compound, symmetry, system, theory, remark, result
Co₃TlAl₂, P4/mmm, on the lattice of Co3GeAl2, r²SCAN, -, mean nearest-neighbor separation 2.426 Å; average of the 8 shortest interatomic distances from the Tl site 2.615 Å
CsMgAuS₂, Cmme, -, PBEsol, -, average electron effective mass 0.40 m_0
PtLiAgSb, F4̄3m, -, HSE06, -, computed electronic band gap 0.00 eV
BaCuBiTe₃, P2₁/m, -, AK13, -, average electron effective mass 0.41 m_0
SrCaSc₄O₈, F4̄3m, -, PBEsol, -, computed electronic band gap 3.62 eV
ZrS₂, R3̄m, -, vdW-DF-C09, -, computed min. direct gap 1.414 eV
InBN₂, P4̄m2, -, r²SCAN, -, volume 10.0 Å³ per atom
Ni₆Ga₄MgAl, I4/mmm, -, BLYP, doubtful: it includes the strain energy of another functional's geometry, formation energy from the elements -0.27 eV atom⁻¹
In₅SnBi₂SbTe, P1, -, optB86b-vdW, doubtful: it includes the strain energy of another functional's geometry, alloy formation enthalpy from the P1 parent compounds In₅SnSb₃Te and In₅SnBi₃Te 0.576 meV atom⁻¹
KRbCdSnCl₆, R3, -, r²SCAN, without LO-TO splitting, top zone-centre optical mode 261 cm^-1
NaIrSe2, R3m, -, evGW0@r²SCAN, -, computed min. direct gap 1.446 eV
ZrMoS4, Pmmn, -, PBEsol, -, electronic density of states near the Fermi level (within about 0.4 eV) 0.595 states/eV per atom
Cs₂TlInI₄, P2/m, -, PBEsol, -, bulk modulus 14 GPa
GaAlSe₃, R32, -, HSE06, -, computed electronic band gap 0.85 eV
La₂Ga₃C, Imm2, -, HSE06, -, formation energy from the elements -0.33 eV atom⁻¹
TaTiNi₂Ge₄, P4mm, at 10 GPa, LDA, -, net magnetization 0.00 μB per atom
Sn₂GeSi, C2, -1.2% uniaxial strain along [100], r²SCAN, -, wavenumber of the lowest-lying optical phonon at the Brillouin zone centre (negative if imaginary) 58.52 cm^-1
CaZn₃W₄O₁₆, P2, -, HSE06, -, computed min. direct gap 4.701 eV
CsKPdGe₂, P6̄m2, +2% biaxial strain in the (10-10) plane, LDA, -, volume 39.5 Å³ per atom
Nb3CrC4, Pm-3m, -, PBEsol, without LO-TO splitting, top zone-centre optical mode 630 cm^-1
Cr₄SeS₇, Cm, -, HSEsol, "doubtful: a missing or small moment may come from starting with too little spin, or none", computed electronic band gap 0.73 eV
Hg3MgS2Se2, Cmm2, -, PBEsol, -, volume 26.3 Å³ per atom
SnSi₅, P3m1, +1.5% biaxial strain in the (0001) plane, r²SCAN, -, strain component in the direction normal to (0001) -0.587 %
Al₃B₂As₅, Imm2, -1.5% biaxial strain in the (100) plane, HSE06, without LO-TO splitting, top zone-centre optical mode 648 cm^-1